First-principles data

AsHgP (C2)
functional: HSE
remark: doubtful: it includes the strain energy of another functional's geometry
heat of formation: 0.1 eV per atom

Ag3CuS2 (I4_1/a), (001) biaxial strain, ε = +1.6%
functional: r²SCAN
unit-cell edge length a: 9.350 Å
lattice parameter c: 10.73 Å
density ρ: 6.389 g/cc
average nearest-neighbor distance: 2.333 Å
smallest first-neighbour distance of silver: 2.418 Å
longest Ag bond length in the first coordination shell: 2.875 Å
expt.: unstrained Ag3CuS2 (jalpaite, I41/amd): density = 6.82 g/cm³ (measured density)